gas-phase reaction Ru(chd)(CO)2 + SiF(OH)(OSiH3)2 → RuH(OSiF(OSiH3)2)(chd)(CO)2, second reactant: a molecular model of a silanol beside a fluoride; surface modeled: silica; chd: 1,3-cyclohexadiene
functional: r2SCAN-D4//ωB97X-D3(BJ)
remark: not checked against measurements; part of the path wasn't followed, so the barrier may be higher
ΔH‡ (298 K, singlet path, vs. separated reactants): 52.9 kJ/mol

Σ9 (111)/(-1-15)[1-10] asymmetric tilt grain boundary in fluorite CoSi2
functional: PBEsol
remark: not checked against measurements; may include another fault beside the boundary; a lower structure may exist
work of separation (W_sep): 3.25 J m⁻²

amorphous phase of In-Ga-Zn-O with 4:2:3 cation stoichiometry, O atom (neighbours Ga at 1.92 Å (which has 3 O), Ga at 1.92 Å (4 O), Zn at 1.99 Å (4 O), In at 2.36 Å (6 O); 2.85 Å from the defect) at an O vacancy holding one H (charge -1; as H on metal; the missing O was bonded to 1 In, 1 Ga and 2 Zn; nearest metals Ga at 1.7 Å, Zn at 2.1 Å, In at 2.5 Å, Zn at 2.9 Å and Zn at 3.5 Å)
functional: r2SCAN ΔSCF
remark: not checked against measurements; a learned potential made the glass; it may ionize in a larger cell; metals trap two of the electrons, and in HSE06 such forms are almost never as stable as charge +1; without the cell's charged background, about 0.2 eV higher per unit of positive charge
O 1s core-level shift (CLS) from the mean O binding energy in the pristine film: 0.60 eV

gas-phase reaction InH2(NMe2) → InH + HNMe2
functional: PBE0-D3(BJ)
size of the imaginary frequency along the reaction coordinate at the transition state: 1215 cm-1
interatomic distance between indium and hydrogen in the transition state, for the bond that breaks: 1.771 Å
interatomic distance between indium and nitrogen in the transition state, for the bond that breaks: 2.222 Å
transition-state N-H bond length (bond being formed): 1.683 Å

C-type Y2O3, Ru interstitial (Ru_i)
functional: r2SCAN
nearest-neighbor Ru-O distance (charge state +5): 1.98 Å
nearest-neighbor Ru-O distance (charge state +4): 1.98 Å
nearest-neighbor Ru-O distance (charge state +3): 2.11 Å
nearest-neighbor Ru-O distance (charge state +2): 2.18 Å
nearest-neighbor Ru-O distance (charge state +1): 2.20 Å
nearest-neighbor Ru-O distance (charge state 0): 2.39 Å

Ti(HBr)(NH)Br2 on the N/Ti-terminated (100) surface of TiN
functional: rev-vdW-DF2
remark: some starts fell apart, so it may be short-lived
q_ads (Bader): -0.54 e
ΔΦ_ads at an area of 1.07 nm² per adsorbate: 0.49 eV
highest harmonic wavenumber of the adsorbate: 3416 cm-1

isolated neutral V–Ir diatomic system, lowest potential curve found, separated-atom asymptote set to zero
functional: scalar-relativistic MP2
remark: not checked against measurements
E_int at R = 0.8 Å: 385.8 eV
E_int at R = 0.9 Å: 222.0 eV

bare TiN(100) versus amorphous Si3N4 with 4.3 NH2 and 4.3 NH per nm², initial uptake of (2,4-dimethylpentadienyl)(ethylcyclopentadienyl)ruthenium after the inhibitor aniline (100 Pa; a layer with a one-molecule gap in each cell wherever it stays), precursor at 10 Pa
functional: transition-state theory on optB88-vdW//r2SCAN+rVV10 (no better than guessing on published processes)
remark: r2SCAN+rVV10 missed its lab check on sticking probabilities; first steps on ideal surfaces, not a film's selectivity; one patch of a glass that a learned potential made; the limits are for a further step that takes 1 s or no time; the slab has a lower form; this approach missed its lab check on selectivity; uptake on Si3N4 may be too low; uptake on TiN(100) is rough
lower end of the estimated range of log10 of the TiN(100) versus Si3N4 uptake-rate ratio at 150 °C: -38.7
upper limit of lg(R_TiN(100)/R_Si3N4) at T = 150 °C: -30.7

methylated amorphous SiO2 (a model of SiOCH), with 2.8 Si-CH3 and 1.4 OH per nm², MoCl5 adsorbed on a full inhibitor layer of (dimethylamino)trimethylsilane (bound by SiMe3(NMe2) + H* → SiC3H9* + C2H7N; 0.7 per nm²), 1.45 nm² cell
functional: rev-vdW-DF2//r2SCAN+rVV10
remark: not checked against measurements; one patch of a glass that a learned potential made; the slab may have a lower form
adsorption energy for molecular (undissociated) adsorption, negative if favorable: -0.48 eV

Rh(CH2CHCH)(CO)2* → Rh(CO)2* + CH2CHCH* on Si-terminated RhSi(011) (MnP-type, b < a < c)
functional: rev-vdW-DF2
remark: this method puts whole depositions too far uphill
ΔE_rxn (species adsorbed separately): -0.32 eV

GaAs [F-43m], Be_Ga at the ESF on the (111) plane, defect charge of -1
functional: r2SCAN (VASP)
remark: not checked against measurements; uncertain by about 0.005 eV from the potential step across the fault
dopant segregation energy at the site closest to the fault plane, taken from the side of the polar fault with the lower dopant energy, negative values meaning segregation is favored: 0.017 eV

bare Cu(111), HfCl4 adsorbed on a full inhibitor layer of butanethiol (bound by BuSH → C4H9S* + ½ H2; 6.1 per nm²), 1.48 nm² cell, gas at 10 Pa
functional: transition-state theory on rev-vdW-DF2//r2SCAN+rVV10
remark: not checked against measurements; with estimated vibrations
lg θ_eq for molecular adsorption at 250 °C, with no reactions considered: -10.7

beta-Si3N4 (0001) with 6.0 OH and 6.0 NH groups per nm², aniline adsorbed, surface cell area 1.50 nm², p = 10 Pa
functional: transition-state theory on HSE06-D3(BJ)//r2SCAN+rVV10
remark: not checked against measurements; the slab has a lower form
lg θ_eq for molecular adsorption at 250 °C, with no reactions considered: -5.8

low-density amorphous InGaZnO4 (4.75 g/cm³), O atom (neighbours Ga at 1.84 Å (which has 4 O), Zn at 1.98 Å (4 O), In at 2.11 Å (5 O); 3.14 Å from the defect) at an O vacancy (charge +2; the missing O was bonded to 2 In and 1 Ga; nearest metals In at 2.2 Å, Ga at 2.3 Å, Zn at 2.8 Å and In at 3.3 Å), spectrum broadened by 1 eV, photon energies calibrated using the experimental ZnO peak
functional: r2SCAN with a full core hole
remark: such values missed their lab check; a learned potential made the glass; includes a lasting rearrangement of the glass
rising-edge energy at 0.25 Mb in the O K-edge absorption spectrum: 531.83 eV
E_centroid (O K-edge XAS, 528–548 eV): 538.28 eV
X-ray absorption peak energy E_p (O K edge, 1st of 3 peaks): 533.6 eV
photon energy of O K-edge absorption peak 2 of 3: 535.7 eV
oxygen K-edge NEXAFS peak position (3rd peak out of 3): 538.6 eV

gas-phase dissociative electron attachment e⁻ + NEtMe2 → CH2NMe2⁻ + CH3, parent molecule: ethyldimethylamine
functional: B2GP-PLYP-D3(BJ)//ωB97X-D3(BJ)
remark: not checked against measurements
thermodynamic threshold energy at 0 K: 3.67 eV

C2H5* → CH3CH* + H* on the Si-terminated Mo5Si3(110) surface
functional: rev-vdW-DF2
remark: not checked against measurements
ΔE_rxn (species adsorbed separately): -0.09 eV

isolated neutral Ne–Fe diatomic system, lowest-energy state found, separate α and β spatial orbitals
functional: scalar-relativistic r2SCAN
net number of unpaired spins at a separation of 0.5 Å: 2
net number of unpaired spins at a separation of 0.6 Å: 2
net number of unpaired spins at a separation of 0.7 Å: 2
net number of unpaired spins at a separation of 0.8 Å: 2
net number of unpaired spins at a separation of 0.9 Å: 2
net number of unpaired spins at a separation of 1 Å: 2

reaction NiF* → Ni* + F* on Ni-terminated δ-Ni2Si(100) (axes b < a < c)
functional: r2SCAN+rVV10//rev-vdW-DF2
remark: this method puts whole depositions too far uphill
ΔE_rxn (species adsorbed separately): -0.46 eV

bare Mo(110), C atom (in C3H9Si; bonded to 3 H and Si, and to Mo of the surface; one of 2 alike) of reacted SiMe3Cl (split into C3H9Si (on Mo) and Cl (on Mo)), coverage 0.89 per nm²
functional: PBEsol ΔSCF on r2SCAN+rVV10 geometries
remark: its lab check passed, but had no case like this; other products may be lower
C 1s core-electron binding energy (CEBE) from E_F on a scale anchored to one measured line: 284.00 eV

rutile TiO2 with 5.2 substitutions per nm² (2 Br for one O) on its originally clean (110) facet, removal of one surface atom as TiBr4(g), surface unit cell of 1.15 nm²
functional: HSE06//r2SCAN+rVV10
remark: not checked against measurements; a rebuilt layer, which a real surface needn't reach; an upper bound; sensitive to the slab's thickness
minimum removal energy over the sites sampled, any ligands coming from the surface: 0.41 eV

polar Pca2₁ phase of ZrO2 with 6.25 cat.% Mg and compensating vacancies on 3.12% of O sites, (111) layer biaxially strained by 0%, one Zr30Mg2O62 quasirandom cell, no configurational averaging
functional: r2SCAN
remark: not checked against measurements; linear only in small fields
mean static relative permittivity at constant strain: 28.3
ε_⊥ (static, normal to the film plane, fixed strain): 29.1
clamped static relative permittivity along a (long axis): 20.8
static dielectric constant along b at fixed strain: 26.6
static relative permittivity ε_r along the polar c-axis at constant strain: 37.4

c-Si, S–O defect pair (S_Si–O_i), charge +1, spin 1/2, about C1 symmetry, nucleus: S with 3 Si at 2.26 to 2.36 Å, part of the defect, 2.93 Å from the atom with the most spin
functional: PBEsol on HSE06 geometries
remark: the isotropic part lacks core polarization
A_iso(³³S): 129 MHz
uniaxial hyperfine constant (A∥ − a)/2 of sulfur-33: 0.85 MHz

protolytic equilibrium [Ta(O2)(OH)3(H2O)2] ⇌ [Ta(O2)(OH)4(H2O)]⁻ + H⁺ in aqueous medium, ligand, in any protonation state: peroxide
functional: ωB97M-V/SMD//B3LYP-D4 with 12 explicit outer waters plus a DLPNO-CCSD(T) correction found without them
remark: the same calculation in ωB97M-V/SMD missed its lab check; the method's mean absolute error on like measurements is 1.9 log units
acid dissociation constant (pKa) at 25 °C: 5.1

electron-attachment-induced dissociation of gaseous LiF into Li⁻ and a neutral fluorine atom
functional: PBE0-D3(BJ)//ωB97X-D3(BJ)
remark: not checked against measurements
thermodynamic threshold energy at 0 K: 5.12 eV

Pd5SnP [P4/mmm], cell and coordinates from the r²SCAN meta-GGA
functional: r2SCAN + Boltzmann transport with a constant mean free path
remark: not checked against measurements
transverse orbital magnetoresistance ratio averaged over three axes for field times mean free path of 100 T nm: 0.93 %
transverse orbital magnetoresistance ratio averaged over three axes for field times mean free path of 1000 T nm: 36 %
relative resistivity change from orbital motion in a longitudinal magnetic field, averaged over three axes at Bℓ = 100 T nm: 0.60 %
relative resistivity change from orbital motion in a longitudinal magnetic field, averaged over three axes at Bℓ = 1000 T nm: 17 %

H/Pd(111) with 15.3 H atoms nm⁻² adsorbed on the originally clean surface, surface unit cell of 0.79 nm²
functional: rev-vdW-DF2//r2SCAN+rVV10
remark: its electronic state is in doubt; r2SCAN+rVV10 missed its lab check on level shifts; r2SCAN+rVV10's magnetism here may be an artefact
φ: 5.54 eV
change in surface work function compared with the surface before modification: 0.04 eV

the gas-phase silylation Ta(CH3)3Cl2 + SiH4 → Ta(SiH3)(CH3)3Cl + HCl
functional: transition-state theory with Eckart tunneling on PW6B95-D3(BJ)//ωB97X-D3(BJ)
remark: not checked against measurements
log10(k_∞/cm³ molecule⁻¹ s⁻¹) at 100 °C: -39.0
log10(k_∞/cm³ molecule⁻¹ s⁻¹) at 200 °C: -33.4
log10(k_∞/cm³ molecule⁻¹ s⁻¹) at 300 °C: -29.7
log10(k_∞/cm³ molecule⁻¹ s⁻¹) at 400 °C: -27.0

isolated neutral Ne–Co diatomic system, lowest potential curve found, separated-atom asymptote set to zero
functional: scalar-relativistic MP2
remark: not checked against measurements
E_int at R = 0.15 Å: 9277.4 eV
E_int at R = 0.2 Å: 5264.6 eV
E_int at R = 0.25 Å: 3295.0 eV
E_int at R = 0.3 Å: 2223.3 eV
E_int at R = 0.35 Å: 1525.5 eV
E_int at R = 0.4 Å: 1044.0 eV

layered Ruddlesden-Popper perovskite Ba2TiO4, (001) film at +2% biaxial strain, space group Cmcm, the ideal Ruddlesden-Popper cell's axes a ≤ b, single domain at 0 K and fixed strain
functional: LDA
remark: the same calculation in r2SCAN+rVV10 missed its lab check
static relative permittivity ε_r (lowest principal value): 18.3
median eigenvalue of the static permittivity tensor ε_s: 38.8
maximum static dielectric eigenvalue ε_max: 68.2

gas-phase reaction [InMe2(OiPr)]2 → 2 InMe2(OiPr)
functional: a collision-limit estimate on PBE0-D3(BJ)
remark: not checked against measurements
upper-limit estimate of log10(k_∞ / s⁻¹) at T = 200 °C: -1.5
upper-limit estimate of log10(k_∞ / s⁻¹) at T = 300 °C: 2.4
upper-limit estimate of log10(k_∞ / s⁻¹) at T = 400 °C: 5.2

Cl on O's site in amorphous In-Ga-Zn oxide (In:Ga:Zn = 5:1:6), at an O site originally bonded to Zn at 1.90 Å, Zn at 1.93 Å, In at 2.09 Å, Fermi level at the conduction band minimum, against ½Cl2 and ½O2
functional: r2SCAN
remark: a learned potential made the glass; not checked against measurements; one site in one model; the ion has left its site, so it's more like an interstitial near a neutral vacancy; in a larger cell the conduction band may take its electrons; includes a lasting rearrangement of the glass
defect formation energy, q = -1: 3.40 eV

gas-phase dissociative ionization e⁻ + SiCl2(NMe2) → SiCl2⁺ + NMe2 + 2 e⁻
functional: ωB97M-V//ωB97X-D3(BJ)
remark: not checked against measurements
thermodynamic threshold energy at 0 K: 11.74 eV